Calculated properties

crystal, symmetry, theory, ΔHf [eV per atom]
Tl2Po, P3, rVV10, -0.2